Calculated properties

We ran B2GP-PLYP-D3(BJ)//ωB97X-D3(BJ) on the gas-phase electron-impact dissociative ionization e + InCl₃ → InCl₂⁺ + Cl + 2e (remark: not checked against measurements) and found that its thermochemical threshold energy at 0 K is 11.72 eV. We ran transition-state theory on r2SCAN+rVV10 on the reaction Ru(PhEt)(Et-chd) → Ru(PhEt)* + Et-chd* (Ru(PhEt)(Et-chd) = (1-ethyl-1,4-cyclohexadiene)(ethylbenzene)ruthenium) at a full inhibitor layer of ethanol (bound by EtOH → C2H5O* + ½ H2; 6.7 per nm²) on bare TiN(100) slab (supercell area 1.78 nm², p_gas = 10 Pa) (remark: not checked against measurements; a surface atom is drawn up, over an unknown barrier; from a constrained structure, not a true saddle; its electronic state is in doubt; with estimated vibrations) and found that its log10 of the prefactor of the reaction from the adsorbed state in s⁻¹ (250 °C) is 13.9 and its log10 of the rate constant of the reaction from the adsorbed state in s⁻¹ (250 °C) is -46.7.